First-principles data

gaseous SbMe2(NHtBu), name: (tert-butylamido)dimethylantimony by binary-encounter-Bethe (BEB) theory on G0W0 levels//ωB97X-D3(BJ) (remark: not checked against measurements) -> electron energy at the ionization cross section maximum 68 eV